Computed values

[r2SCAN+rVV10] AgIn5Te8 (#111): magnetic moment = 0.00 μ_B/atom
[r2SCAN] ordered FeGa0.25Al0.75 (#47): V/N = 12.8 Å^3/atom
[r2SCAN+rVV10] BeGaAsTe (Pna21), (100) surface: γ_surf = 0.61 J/m2
[HSE06] LuCuZnAsP (#156): calculated direct gap Eg^dir = 1.43 eV